At the r²SCAN+rVV10 level, a C atom (in C4H11HfO3; bonded to 2 H, O and C; one of 2 alike) of the adsorbed product of the step O-Hf(OEt)3* + H2O → O-Hf(OH)(OEt)2* + EtOH (earlier: Hf(OEt)4 monomer binds at O-H and loses OEt as EtOH) on SiO2(101) (α-cristobalite, single SiOH: 4.9 nm⁻²) (coverage = 0.61/nm2) (remark: the product may have lower forms) shows an interatomic distance between bonded C and H atoms of 1.10 Å, an interatomic distance between bonded C and O atoms of 1.42 Å, a r(C-C) of 1.51 Å and a height relative to the topmost heavy atom of the surface before adsorption of 1.3 Å.